First-principles data

Compound, Space group, System, Theory, Lattice parameter along the a axis [Å], Unit-cell edge length c [Å], Average of the 4 shortest interatomic distances from the doping site [Å], Change in cell volume per atom [%]
yttrium oxytelluride, "I4/mmm, #139", "lead replacing yttrium (PbY), 10% Pb", r2SCAN, 3.939, 12.71, 2.425, 2.759